gas-phase dissociative ionization e⁻ + Si(O)MeF → Si(O)Me⁺ + F + 2 e⁻ by CCSD(T)//ωB97X-D3(BJ) (remark: not checked against measurements) => thermodynamic energy threshold E_thr at 0 K 14.58 eV
a-InGaZnO (In:Ga:Zn = 1:3:2), Ga atom (bonded to 5 O; 3.54 Å from the defect) at interstitial H (charge -1; as H on metal; nearest metals Zn at 1.6 Å, Ga at 1.8 Å, Zn at 2.8 Å, Zn at 2.9 Å and Ga at 2.9 Å) by r2SCAN (remark: not checked against measurements; a learned potential made the glass; usually not the lowest form at this charge; without the cell's charged background, about 0.2 eV higher per unit of positive charge; with the core hole its sign may differ) => ΔEB(Ga 1s, initial state) with respect to the pristine-film Ga average -0.38 eV, ΔEB(Ga 1s, initial state) with respect to the same site in the defect-free cell -0.31 eV
pristine (111) facet of Au, ordered monolayer of the carboxylic acid C5H10O2 (R-COOH → RCOO* + ½ H2, R = butyl), molecules packed at 5.49 per nm², 2 to a cell by rev-vdW-DF2 (remark: this kind of calculation missed its lab check; such changes were mostly too negative; without the herringbone reconstruction) => Φ_coated − Φ_uncoated -1.03 eV
4H-silicon carbide [P6_3mc, No. 186], (V_C + As_Si) complex, 4H polytype, charge +2, spin 1/2, on the hexagonal site of C and the hexagonal site of Si, about C3v symmetry, nucleus: Si with 3 C at 1.84 to 1.85 Å, 3.18 Å from the atom with the most spin, mean of 3 alike by r2SCAN on HSE06 geometries => net unpaired spin inside the atomic Voronoi polyhedron 0.117 electrons
scission of SiI2CH3* into SiICH3* and I* on the (011) face of PtSi terminated by Si (axes b < a < c) by RPBE//rev-vdW-DF2 (remark: not checked against measurements) => ΔE_rxn (species adsorbed separately) -0.24 eV
a-InGaZnO (In:Ga:Zn = 4:1:1), In atom (bonded to 5 O at 2.01 to 2.24 Å), pristine, quenched model 3 by LAK on r2SCAN geometries (remark: such values missed their lab check, which had only other elements; a learned potential made the glass) => QCC C_Q for In-115 -384 MHz
(CH3)3CN(ads) on Mo(110) by rev-vdW-DF2 => minimum bond length from adsorbed-species nitrogen to surface molybdenum 2.09 angstrom, intra-adsorbate C–C bond length 1.53 angstrom, d(C–N) in the adsorbate 1.50 angstrom
a free-standing (100) film of 6 cation layers cut from monoclinic (P21/c) HfO2, with 2 NH3 taken up on each face per 27 Å² cell by r2SCAN+rVV10 (remark: not checked against measurements) => surface stress component parallel to the 5.18 Å lattice vector (positive = tensile) -0.48 N/m, diagonal component of the surface stress tensor perpendicular to the 5.18 Å lattice vector (tension taken as positive) 0.30 N/m, magnitude of the surface shear stress along the 5.18 Å cell edge 0.01 N/m
clean RuAl(110), W atom (in F4W; bonded to 4 F, and to Ru of the surface) of reacted WF6 (split into F4W (on Al and Ru) and 2 × F (on Al and Ru)), 1.00 nm⁻² coverage by PBEsol ΔSCF on r2SCAN+rVV10 geometries (remark: its lab check passed, but had no case like this; its calibration, in a metal, may not carry over; other products may be lower; less sure for a transition metal in a compound) => tungsten 4f7/2 electron binding energy below the Fermi level after calibration against a single experimental peak 33.45 eV
Si cluster model SiF3-Si(SiH3)3 undergoing Si-Si oxidation by aqueous peroxyacetic acid, explicit solvation by 3 extra waters, 1 molar etchant, oxidation in more than one elementary step by PBE0-D3(BJ)/SMD//B3LYP-D4 (remark: this method missed its lab check) => ΔG‡ at 25 °C (maximum rise in G from the reactants or any prior minimum) 37.7 kJ/mol, per-bond log10 TST rate (rate in s⁻¹) for 1 M etchant at T = 25 °C 6.2
O-vacancy defect with H and F added, near the a-HfO2/a-InGa3Zn2O8 heterointerface, at a depth of 0.7 Å in amorphous InGa3Zn2O8 from interface 1 by HISS (remark: one site in one model; one charge is only metastable; the passivant doesn't stay bonded at the defect; the same calculation in HSE06 missed its lab check) => (+2/+1) charge transition level above the VBM of amorphous InGa3Zn2O8 4.87 eV
Cu (copper) [Fm-3m, No. 225], substitutional-interstitial Ni-O pair (Ni on the Cu site), supercell size: 108 sites by r2SCAN (remark: not checked against measurements) => binding energy of the lowest-energy configuration found (positive = attractive) 0.088 eV